Calculated properties

crystal	symmetry	functional	remark	energy of formation [eV/atom]
VRu3	#221	PBEsol	-	-0.1
Be3ZnTe2S2	#35	PBEsol	-	-0.6
Mg5Zn3O8	#6	LDA	doubtful: it includes the strain energy of another functional's geometry	-2.5
Pt4PdCu4	#139	TM	doubtful: it includes the strain energy of another functional's geometry	-0.1
Ta3CSe3	#148	PET-MAD-S 1.6 (machine-learned potential)	doubtful: it includes the strain energy of another functional's geometry	-0.8
Mo2Co5Rh	#38	r2SCAN	doubtful: it includes the strain energy of another functional's geometry	0.1
Na2PbI4	#65	optB88-vdW	doubtful: it includes the strain energy of another functional's geometry	-1.5
K4NaLiB2P4	#8	PBEsol	-	-0.4
Cu3AlTe4	#121	LDA	doubtful: it includes the strain energy of another functional's geometry	-0.1
Pb2Cd2Sn4Te3S5	#8	LDA	doubtful: it includes the strain energy of another functional's geometry	-0.5
NiCu5Al4	#8	N12	doubtful: it includes the strain energy of another functional's geometry	-0.2
Ca2Ag3AuGe2S4Se4	#3	TM	doubtful: it includes the strain energy of another functional's geometry	-0.6
CrTaC2	#123	LDA	doubtful: it includes the strain energy of another functional's geometry	-0.1
BaIrGa2	#166	HSE06	doubtful: it includes the strain energy of another functional's geometry	-0.6
BaCuZn2	#160	r2SCAN	-	-0.2
Co2Pt2NiAl	C2/m	PBEsol	-	-0.3
BiSbP2Te6	Cm	HSE06+D3(BJ)	doubtful: it includes the strain energy of another functional's geometry	0.1
Zr5TiNbBi	#38	PBEsol	-	-0.1
Y6ScInN8	#10	PET-OMat-S+D3(BJ) (machine-learned potential)	-	-1.7
InGaAlTe3	#8	r2SCAN+D4	doubtful: it includes the strain energy of another functional's geometry	-0.4
Mg2HgZnSe4	#121	WC	-	-0.8
Zn4SnPbGe2As8	#5	LDA	doubtful: it includes the strain energy of another functional's geometry	-0.1
SrCa2MgAu4	#166	r2SCAN+D3(BJ)-ATM	doubtful: it includes the strain energy of another functional's geometry	-0.7
Sr2LaTaO6	#12	SCAN	doubtful: it includes the strain energy of another functional's geometry	-3.4